{"formula": "VNb2W3 intermetallic", "sg": "P4/mmm", "xc": "PBEsol", "remark": "without LO-TO splitting", "highest zone-center phonon frequency [cm⁻¹]": 305}